Computed values

r2SCAN gives orthorhombic Rb2NaNiO3 [Amm2] a largest local moment of 1.67 μ_B, a magnetisation μ0M of 0.00 T and an E(lowest non-FM order) − E(FM) of -17 meV per magnetic atom.

r2SCAN gives orthorhombic LiCu3O4 [Cmmm] a V/N of 9.8 Å³/atom.

r2SCAN gives tetragonal CsZnAlSb2 [I-4m2] a ρ_calc of 4.95 g/cm³, an E_compound − E_competing phases of -16 meV per atom, an energy of cohesion of 2.60 eV/atom and a N(EF) of 0.13 per eV per atom.

PBE0 gives trigonal Cs2LiGaF6 [P-3m1] a calculated smallest direct gap of 9.40 eV, a ρ_calc of 4.31 g/cm³ and an E_compound − E_competing phases of -1 meV per atom.

PBE gives Cs3RbTe [Pm-3m] a ρ_calc of 2.35 g/cm³, an E_compound − E_competing phases of 78 meV per atom, an energy of cohesion of 1.62 eV/atom and a N(EF) of 0.23 per eV per atom.

r2SCAN gives cubic KGdAg4 [F-43m] a largest local moment of 7.40 μ_B, a magnetisation μ0M of 0.00 T, an absolute spin polarisation at the Fermi level of 0.0 % and an E(lowest non-FM order) − E(FM) of -13 meV per magnetic atom.

r2SCAN+U predicts that monoclinic Sr2FeO4 [C2/m] has a formation energy per atom of -2.31 eV/atom.

an optimally tuned hybrid (PBE-based) predicts that cubic ScInF6 [Fm-3m] has a tuned short-range exact-exchange admixture of 43.4 % and a spread of the Wannier function used for tuning of 0.58 Å².

PBE gives LaIrC [P213] a formation energy per atom of -0.23 eV/atom.

r2SCANh predicts that Li2ZnI4 [I-4] has a formation energy per atom of -1.13 eV/atom.

HSE06 gives tetragonal Ca(BH4)2 [P-4m2] a calculated smallest direct gap of 5.64 eV.

r2SCAN predicts that tetragonal LaNi2As2 [I4/mmm] has a ρ_calc of 7.77 g/cm³, an energy of cohesion of 4.69 eV/atom and a N(EF) of 0.50 per eV per atom.